First-principles data

LiCu$_3$ZnSi$_2$S$_7$ (Cc), (010) slab, slab: large | the study of adsorption in HSE06+D4 (starting from r²SCAN's structures) (remark: at this coverage) | E$_{ads}$(H) from HSE06+D4: -0.12 eV
Mn$_2$RuAg (I4/mmm), (112) slab | RPBE | adsorption energy of atomic hydrogen at the GGA-RPBE level: -0.69 eV | adsorption energy of atomic nitrogen at the GGA-RPBE level: -0.87 eV | DFT-RPBE ΔΔE_ads(H − N): 0.18 eV
LiMg2AlO4 (Cmmm), (100) surface | DFT-r2SCAN | surface energy: 1.12 J m-2
NaYCrTcO$_6$ (P2$_1$) | DFT-HSE06 | calculated E$_g$: 1.53 eV
Zn$_7$Ge(SH)$_8$Cl$_8$ (P1), (110) slab | DFT-r2SCAN | surface energy: 0.18 J m-2
scheelite LiYF$_4$ | r²SCAN+rVV10 | stabilization energy due to electron self-trapping: 1.34 eV | energy of the self-trapped electron level below the conduction band edge: 2.90 eV | electron polaron migration barrier: 0.17 eV
SrScHf2N4 (R-3m), (0001) surface | DFT-r2SCAN | E$_{vac}$ − E$_F$: 3.27 eV
Ba2HfSnO6 (Fm-3m) | a calculation of effective masses (r²SCAN on HSE06's structure, without spin-orbit coupling) | conduction-band density of states effective mass: 0.39 mₑ | valence-band DOS effective mass: 6.73 mₑ | average effective mass of holes: 2.02 mₑ | closest approach in energy of the next band to the lowest conduction band in the vicinity of the CBM: 0.46 eV | minimum directional electron effective mass: 0.39 mₑ | m*$_e$ along the heaviest axis: 0.39 mₑ
RhBi$_3$ (Pnma) | r²SCAN+rVV10 | E$_f$: -0.13 eV/atom
Cd7SnP16 (P1) | r²SCANh | average volume per atom: 23.5 Å3/atom
Be3TeSe2 (Cmc21) | r²SCAN+rVV10, without spin-orbit coupling, at 300 K | conduction-band density of states effective mass: 0.69 mₑ | valence-band DOS effective mass: 0.88 mₑ
BaSc$_4$Ru$_2$Sb (Cmcm), nonmagnetic calculation | r²SCAN+rVV10 | E$_f$: -0.75 eV/atom